Calculated properties

We ran B2GP-PLYP-D3(BJ)//ωB97X-D3(BJ) on gaseous Ge(SiH3)3 (name: tris(silyl)germanium) (remark: not checked against measurements) and found that its VIE is 7.61 eV, its adiabatic ionization energy (AIE) is 7.03 eV, its EA_vert is 1.57 eV, its EA (adiabatic) is 2.45 eV and its anion vertical electron detachment energy (VEDE) is 3.38 eV. When migration of the Cl interstitial in tantalum nitride (Ta₂N) (P3̄1m, trigonal) (at rest Cl takes a site of N and pushes that atom out) is calculated with RPBE on rescaled r2SCAN geometries (remark: not checked against measurements; the lowest interstitial has a host atom off its site, which may take a high barrier to reach; the small cell strains the saddle, raising its energy; reaching this path from the most stable site may cost more), the activation energy for migration in the (001) plane neglecting zero-point energy is 0.55 eV and the ZPE-corrected (001) in-plane migration barrier (ZPE from r2SCAN) is 0.54 eV. We ran r2SCAN+rVV10 on a shorted SrRuO₃(001)/PbTiO₃(001)/SrRuO₃(001) MFM stack (tetragonal P4mm ferroelectric, RuO₂ electrode termination) (17 cation planes thick, ending in PbO, at -2% biaxial strain, cubic perovskite SrRuO3 strained to fit the film, abrupt single-domain model) (remark: not checked against measurements; sensitive to spin; carriers spilled into the film in r2SCAN+rVV10, so barriers and fields reflect a pinned band edge, not the interface) and found that its electric displacement D at the film center is 91.5 μC cm⁻². When a Cr_Ga center in indium gallium zinc oxide (InGaZnO₄) (P2/m, monoclinic) (Ga and Zn ordered in rows, charge +2, spin 1/2, about Cs symmetry, nucleus: Zn with 4 O at 1.95 to 2.02 Å, 3.31 Å from the atom with the most spin, mean of 2 alike) is calculated with r2SCAN on HSE06 geometries (remark: the isotropic part lacks core polarization), the isotropic hyperfine coupling constant of ⁶⁷Zn is 4.13 MHz and the axial hyperfine parameter b(⁶⁷Zn) (where A∥ = a + 2b) is 0.23 MHz. When an In atom (neighbours O at 2.16, 2.17, 2.17 and 2.23 Å; H at 1.76 Å; nearest metal Zn at 3.05 Å; 1.76 Å from the defect) at an O vacancy holding two H (charge +2; as one H on metal and a hydroxyl; the missing O was bonded to 3 In; nearest metals In at 2.1 Å, In at 2.2 Å, In at 2.9 Å, Zn at 3.5 Å and In at 3.6 Å) in amorphous In-Zn mixed oxide with a molar In-to-Zn ratio of 1:5 is calculated with LAK on r2SCAN geometries (remark: such values missed their lab check, which had only other elements; a learned potential made the glass), the ¹¹⁵In quadrupolar coupling constant C_Q is -208 MHz and the quadrupole asymmetry parameter η is 0.55. When the gas-phase dissociation HfCl3(NC4H8) → HfCl3 + NC4H8 (ligand: pyrrolidino) is calculated with ωB97M-V//ωB97X-D3(BJ) (remark: not checked against measurements), the dissociation energy at 0 K is 4.19 eV. We ran LAK on r2SCAN geometries on an O atom (bonded to 2 In and 2 Zn; 3.99 Å from the defect) at interstitial H (charge -1; as H on metal; nearest metals In at 2.0 Å, In at 2.0 Å, Zn at 2.8 Å, In at 2.9 Å and In at 3.8 Å) in amorphous In-Zn mixed oxide with a molar In-to-Zn ratio of 1:1 (remark: such values missed their lab check; a learned potential made the glass; usually not the lowest form at this charge) and found that its NQCC C_Q for ¹⁷O is 2.46 MHz. When Ta(CO)₃* → Ta(CO)₂* + CO* on Al-terminated Al₃Ta(110) is calculated with r2SCAN+rVV10//rev-vdW-DF2 (remark: the same calculation in rev-vdW-DF2 missed its lab check), the activation energy from the adsorbed reactant is 1.56 eV. When the gas-phase reaction InHMe2 → InMe2 + H is calculated with a collision-limit estimate on CCSD(T)//PBE0-D3(BJ) (remark: not checked against measurements), the common logarithm of an upper bound on the high-pressure-limit rate constant in s⁻¹ at 200 °C is -16.2, the common logarithm of an upper bound on the high-pressure-limit rate constant in s⁻¹ at 300 °C is -10.5 and the common logarithm of an upper bound on the high-pressure-limit rate constant in s⁻¹ at 400 °C is -6.4. We ran detailed balance with unit sticking on r2SCAN+rVV10//rev-vdW-DF2 on CH₃NCH₂* on Si-terminated t-WSi₂(112) (remark: the same calculation in rev-vdW-DF2 missed its lab check on binding energies; the surface itself rearranges) and found that its desorption rate constant at 200 °C, log10(k/s⁻¹) is -1.3, its desorption rate constant at 300 °C, log10(k/s⁻¹) is 2.0 and its desorption rate constant at 400 °C, log10(k/s⁻¹) is 4.3. We ran r2SCAN+rVV10 on a Pca2_1 HfO₂ (011) slab in vacuum (8 cation layers) (polar axis c, with 1 × (NH2⁻ added on the positive face and H⁺ added on the negative face) per 37 Å² cell) (remark: not checked against measurements) and found that its average bond length of NH₂ coordinated to 1 cation on the positively polarized surface is 2.03 angstrom, its mean q_Bader of NH₂ bound to 1 cation (P+ surface) is -0.58 e, its average bond length of 2-fold coordinated O at the positive polar surface is 1.97 angstrom, its mean Bader partial charge on oxygen atoms bridging 2 cations at the face toward which the polarization points is -1.25 e, its average bond length of 3-fold coordinated O at the positive polar surface is 2.09 angstrom and its mean Bader partial charge on oxygen atoms bridging 3 cations at the face toward which the polarization points is -1.30 e. When the zinc-blende phase of Al₀.₆₇Sc₀.₃₃N in which magnesium substitution for 6.25% of the cations is compensated by vacancies on 2.08% of the nitrogen sublattice (stress-free, one quasi-random Al29Sc16Mg3N47 cell) is calculated with r2SCAN+rVV10, the effective coordination number around N is 3.8 and the mean bond length of nitrogen atoms is 1.952 angstrom. We ran harmonic transition-state theory on r2SCAN+rVV10//rev-vdW-DF2 on the reaction Ru(cod)(CO)3* → Ru(cod)(CO)2* + CO* on Ru(0001) (cod: 1,5-cyclooctadiene) (remark: the same calculation in rev-vdW-DF2 missed its lab check on barriers; the saddle is mainly another motion than the bond's breaking) and found that its log₁₀(k_−1/s⁻¹), reverse step, per site with θ = 1 for each reacting adsorbate, T = 300 °C is 7.8 and its log10 γ at 300 °C, γ = reaction probability per gas-surface collision is 0.0. When AgCd (Pm-3m) is calculated with RPBE (remark: not checked against measurements; the lattice has imaginary phonons at 295 K in one or more functionals), the spin-summed Fermi surface area is 32.4 Å⁻², the average carrier speed at the Fermi level is 15.0 ×10⁵ m/s and the g(E_F), electronic density of states per atom at the Fermi level is 0.276 states/(eV atom). When the etch step (*N)2SiF2 + HCl(g) → (*N)SiClF2 + *NH (HCl breaking the Si-N back bond; once the site has reacted with 1 HF; the site also has a dative bond to *NH) on a-Si₃N₄ with 4.3 NH₂/nm² and 4.3 NH/nm² (at the Si that starts bonded to F at 1.64, F at 1.68, N at 1.86, N at 1.96 and N at 1.97 Å, whose 1.86 Å bond breaks, 1.16 nm² cell) is calculated with HSE06-D3(BJ)//r2SCAN+rVV10 (remark: its edge-sharing tetrahedra may be unusually reactive; one patch of a glass that a learned potential made; one site of one small amorphous model; other bonds change too; the surface is metastable, as it has a lower form), the computed E_g of the thin slab with adsorbed products, surface states included is 4.83 eV. When the reaction WF₅(g) + e⁻ → WF₄⁻(g) + F(g) is calculated with ωB97M-V//ωB97X-D3(BJ) (remark: not checked against measurements), the 0 K thermochemical threshold energy is 2.55 eV.